DFT results

At the DFT (r2SCAN) level, LiRbI2 in P4/mmm (remark: doubtful: it includes the strain energy of another functional's geometry) shows an energy relative to the composition-weighted average of RbI and LiI in their Fm-3m forms of 150.5 meV atom⁻¹.